DFT results

When the point defect N_S (site 2 of 4) in MnS4Sb2 (#2) (sublattice concentration 1/16) is calculated with r2SCAN+rVV10 (remark: not the ground state; doubtful: the cells may differ in a second way, such as a distortion that only some of them made, so their differences needn't come from the stated change), the substitution energy is 1.94 eV. We ran SevenNet-0 (machine-learned potential) on the neutral point defect Mn_i in AgMnS4Ti (#74) (28-site supercell, all Δμ = 0 relative to the elemental phases) and found that its formation energy is 0.14 eV. We ran r2SCAN on Sb substituting for Sn in SrIr2GaSn (Cmme) (1 in 6) and found that its lattice constant a is 6.220 Å, its lattice constant b is 6.214 Å, its lattice constant c is 10.67 Å, its mean distance from the doped site to its 5 nearest neighbours is 2.609 Å and its change in volume per atom is -0.231 %. When Cl substituting for O in UOTe (P4/nmm) (1 in 8) is calculated with HSE06 (remark: doubtful), the density of states within about 0.4 eV of the Fermi level is 0.121 states/eV per atom and the spin polarisation near the Fermi level is 92.29 %. We ran r2SCAN on Zr2PdH2 (I4/mmm) and found that its volume is 12.9 Å³ per atom. When the point defect In_Mo (site 2 of 2) in Mo2ReSe8Ta (#25) (sublattice concentration 1/4) is calculated with vdW-DF-C09, the density of states within about 0.4 eV of the Fermi level is 0.522 states/eV per atom, the net spin moment of the cell is 0.000 μB and the largest spin moment on one atom is 0.000 μB. When Cr2Te6Ti (#12) is calculated with PET-OMat-S (machine-learned potential) (remark: doubtful: it includes the strain energy of another functional's geometry), the formation energy is -0.37 eV per atom. When the point defect Si_Ga in Ca2GaMg3 (#166) (with 25% silicon) is calculated with PBEsol, the density of states within about 0.4 eV of the Fermi level is 0.620 states/eV per atom. We ran PBEsol on Al6Hf5NbPd4 (#38) and found that its formation energy is -0.50 eV per atom. When AgAs6AuCa4Cu8 (#121) is calculated with r2SCAN, the computed band gap is 0.00 eV. When In2AlPAs2 (I-4m2) is calculated with PBEsol, the bulk modulus is 65 GPa. We ran r2SCAN+D3(BJ)-ATM on the point defect Hf_Ca (site 1 of 3) in Ca6OSi2 (#14) (sublattice concentration 1/24) and found that its computed gap between filled and empty levels is 0.048 eV. When the (10-10) face of AgAl2Au2Mg (#164) (slab thickness = 11.6 Å) is calculated with r2SCAN (remark: doubtful), the density of states within about 0.2 eV of the Fermi level is 0.280 states/eV per atom. We ran r2SCAN on P substituting for O in RbAgO2 (Cmcm) (1 in 16) and found that its net spin moment of the cell is 1 μB and its largest spin moment on one atom is 0.446 μB. We ran HSEsol on the point defect Cu_Zn in Au2Ba3P4Zn2 (#164) (sublattice concentration 1/8) and found that its density of states within about 0.4 eV of the Fermi level is 0.060 states/eV per atom. When MgO10P2V2 (#12) is calculated with HSE06 (remark: doubtful), the computed widest gap near the Fermi level is 3.691 eV. When the (11-20) surface of Al4PAs3 (P3m1) (9.9 Å film) is calculated with HSE06, the electron affinity is 3.67 eV. When a sheet of NiO2 (P63mc) (4 layers) is calculated with HSEsol, the computed band gap is 2.69 eV. We ran r2SCAN+rVV10 on Al3As4Ga2P (#160) (remark: doubtful) and found that its mean electron effective mass is 0.16 electron masses. We ran r2SCAN on the neutral point defect Ir_B in B2Ir3 (#43) (30-atom simulation cell, Ir-rich chemical potentials) (remark: doubtful) and found that its formation energy is 4.33 eV. When the neutral point defect V_Hf (12-fold site) in Cu6Ga5Hf3 (#12) (28-site supercell, all Δμ = 0 relative to the elemental phases) is calculated with MACE-MPA-0 (machine-learned potential), the formation energy is 2.27 eV. We ran PBEsol on the (110) face of PtRh2Sc3 (#123) (slab thickness = 9.1 Å) (remark: doubtful) and found that its density of states within about 0.2 eV of the Fermi level is 0.535 states/eV per atom. When an atomically thin sheet of Ge4SSe3 (#11) (3 monolayers) is calculated with rVV10, the cleavage energy is 0.51 J/m². We ran LDA on an atomically thin sheet of BO3Sb (#2) (1 monolayer) and found that its ionization potential is 6.12 eV.